According to DFT (r2SCAN), La3Rh2Pt2Ge4 (Immm) has a real relative permittivity (n² − k²) at 633 nm of 2.8 and an absorptive part ε2 of the complex permittivity for 633 nm light of 12.
According to DFT (r2SCAN), Nb2IrSi2 (C2/m) has a real relative permittivity (n² − k²) at 633 nm of 7.1 and an absorptive part ε2 of the complex permittivity for 633 nm light of 27.
According to DFT (r2SCAN), BaCuIn4 (Cmcm) has a real relative permittivity (n² − k²) at 633 nm of -17 and an absorptive part ε2 of the complex permittivity for 633 nm light of 20.
According to DFT (r2SCAN), BaCuAs2 (Fmm2) has a real relative permittivity (n² − k²) at 633 nm of 4.0 and an absorptive part ε2 of the complex permittivity for 633 nm light of 4.1.
At the DFT (r2SCAN) level, ZrCo4Si2 (P4_2/mnm) shows a real relative permittivity (n² − k²) at 633 nm of -2.7 and an absorptive part ε2 of the complex permittivity for 633 nm light of 25.
According to DFT (r2SCAN), Sc3MgC (Pm-3m) has a real relative permittivity (n² − k²) at 633 nm of 9.4 and an absorptive part ε2 of the complex permittivity for 633 nm light of 20.
According to DFT (r2SCAN), Nb3Rh2In3 (P-62m) has a real relative permittivity (n² − k²) at 633 nm of -1.7 and an absorptive part ε2 of the complex permittivity for 633 nm light of 23.
According to DFT (r2SCAN), Sc6SiP2Se3 (C2/m) has a real relative permittivity (n² − k²) at 633 nm of 5.7 and an absorptive part ε2 of the complex permittivity for 633 nm light of 10.